First-principles data

HSE12s gives the (10-11) surface of Cu4Al (P-3m1) (9.0 Å film) a work function of 4.27 eV.

GGA-PBEsol predicts that the (101̄1) facet of HfCo₆Si₆ (P6/mmm) (11.0 Å slab) has a work function of 5.03 eV.

r2SCAN+D3(BJ) gives the (010) facet of ordered CaGa₁.₅Al₀.₅ (Cm) (9.0 Å slab) a work function of 3.76 eV.

HSE12s predicts that the (110) facet of Hf₄MoPd₃ (P4/mmm) (9.2 Å slab) has a work function of 3.97 eV.

HSE12 gives the (100) surface of LaAg2Sn2 (I4/mmm) (4.5 Å film) a work function of 4.09 eV.

GGA-PBEsol gives the (100) facet of Mo₂CoNi (I4/mmm) (3.7 Å slab) a work function of 4.47 eV.

SOGGA predicts that the (100) facet of NpAsS (P4/nmm) (5.7 Å slab) has a work function of 3.89 eV.

PBEsol+D3(BJ) predicts that the (110) facet of Sr₂AgBi (Fm3̄m) (5.6 Å slab) (remark: doubtful) has a work function of 2.39 eV.

WC predicts that the (101) surface of La4RhPd (P4/mcc) (4.7 Å film) has a work function of 1.89 eV.

r²SCAN predicts that the (010) facet of LaAuZn₂Si (Imm2) (12.7 Å slab) has a work function of 3.73 eV.

r²SCAN gives the (112̄0) facet of Hf₄C₃ (R3̄m) (6.5 Å slab) a work function of 3.17 eV.

GAM gives the (101̄0) facet of Mg₃Rh₂NiIn₃ (P6̄2m) (6.5 Å slab) a work function of 3.99 eV.